Simulation summary

Q: What does harmonic transition-state theory on r²SCAN+rVV10//rev-vdW-DF2 give for the reaction Ir(acac)* + O* → Ir(CH3C(O)CHC(CH2)O)* + OH* on Ir(100) (acac: acetylacetonate) (remark: the same calculation in rev-vdW-DF2 missed its lab check on barriers)?
A: The log10 of the forward rate constant in site⁻¹ s⁻¹ at 200 °C and unit coverages is 3.7, the log10 of the forward rate constant in site⁻¹ s⁻¹ at 300 °C and unit coverages is 5.2, the log10 of the forward rate constant in site⁻¹ s⁻¹ at 400 °C and unit coverages is 6.3 and the log10 of the reverse reaction rate per site in s⁻¹ at unit coverages and 300 °C is -0.4.

Q: What does harmonic transition-state theory on RPBE//rev-vdW-DF2 give for the reaction H2O* + O* → 2 OH* on Si/Ti-terminated C54-TiSi2(131) (axes a < b < c)?
A: The log10 of the forward rate constant in site⁻¹ s⁻¹ at 200 °C and unit coverages is 7.5, the log10 of the forward rate constant in site⁻¹ s⁻¹ at 300 °C and unit coverages is 8.3, the log10 of the forward rate constant in site⁻¹ s⁻¹ at 400 °C and unit coverages is 8.9 and the log10 of the reverse reaction rate per site in s⁻¹ at unit coverages and 300 °C is 5.1.

Task: estimate the harmonic transition-state theory on rev-vdW-DF2 result for the reaction Ru(Me-amd)2(CO)2* → Ru(Me-amd)2(CO)* + CO* on Ru(10-15) precovered with 5.9 Al per nm² (1.69 nm² cell, Me-amd: N,N'-dimethylacetamidinate) (remark: this method missed its lab check on clean surfaces' barriers; only an estimate, as no saddle converged; may be too fast, as any rise to the separated fragments isn't counted; further bonds break past the saddle).
Answer: 200 °C forward rate constant, log10(k/s⁻¹) 9.4, 300 °C forward rate constant, log10(k/s⁻¹) 10.2, 400 °C forward rate constant, log10(k/s⁻¹) 10.7 and reactive sticking coefficient at 300 °C (log10) 0.0

Task: estimate the harmonic transition-state theory on optB88-vdW//rev-vdW-DF2 result for the bond-breaking step CH3CH2I* → CH3CHI* + H* on iodine-precovered rhodium (111), 5.0 I nm⁻² (1.01 nm² cell) (remark: the same calculation in rev-vdW-DF2 missed its lab check on clean surfaces' barriers).
Answer: 200 °C forward rate constant, log10(k/s⁻¹) 2.0, 300 °C forward rate constant, log10(k/s⁻¹) 3.8, 400 °C forward rate constant, log10(k/s⁻¹) 5.1, log10 of the reverse reaction rate per site in s⁻¹ at unit coverages and 300 °C 6.6 and log10 of the unblocked reaction probability per gas-surface encounter at 300 °C (no blocking by the layer) -7.9

Task: estimate the harmonic transition-state theory on optB88-vdW//rev-vdW-DF2 result for the elementary step AlH(CH3)2* → Al(CH3)2* + H* on the Al/Ni-terminated NiAl(110) surface precovered by 2.4 acac nm⁻² (1.64 nm² cell, acac: acetylacetonate) (remark: the same calculation in rev-vdW-DF2 missed its lab check on clean surfaces' barriers; an adsorbed state may be short-lived).
Answer: 200 °C forward rate constant, log10(k/s⁻¹) 12.9, 300 °C forward rate constant, log10(k/s⁻¹) 13.0 and 400 °C forward rate constant, log10(k/s⁻¹) 13.0

Q: What does harmonic transition-state theory on r²SCAN+rVV10//rev-vdW-DF2 give for the reaction C2* → 2 C* on Ru/Si-terminated CsCl-type RuSi(110) precovered with 12.3 Si per nm² (0.97 nm² cell) (remark: the same calculation in rev-vdW-DF2 missed its lab check on clean surfaces' barriers; the surface itself rearranges; the saddle has no imaginary mode on a rigid slab)?
A: The 200 °C forward rate constant, log10(k/s⁻¹) is -3.1, the 300 °C forward rate constant, log10(k/s⁻¹) is -0.3 and the 400 °C forward rate constant, log10(k/s⁻¹) is 1.7.

Task: estimate the harmonic transition-state theory on RPBE//rev-vdW-DF2 result for the reaction Al(EtCp)Cl* → Al(EtCp)* + Cl* on Al-terminated Ni2Al3(10-11).
Answer: 200 °C forward rate constant, log10(k/s⁻¹) 13.0, 300 °C forward rate constant, log10(k/s⁻¹) 13.1, 400 °C forward rate constant, log10(k/s⁻¹) 13.1 and log10 of the reverse reaction rate per site in s⁻¹ at unit coverages and 300 °C 5.6

Task: estimate the harmonic transition-state theory on rev-vdW-DF2 result for the reaction SiH3N(CH3)2* → N(CH3)2* + SiH3* on Si-terminated tetragonal WSi2(112) precovered with 6.4 Br per nm² (1.24 nm² cell) (remark: this method missed its lab check on clean surfaces' barriers; the surface itself rearranges; the layer has a lower arrangement that the search missed; may be too fast, as any rise to the separated fragments isn't counted).
Answer: 200 °C forward rate constant, log10(k/s⁻¹) -9.1, 300 °C forward rate constant, log10(k/s⁻¹) -5.8 and 400 °C forward rate constant, log10(k/s⁻¹) -3.5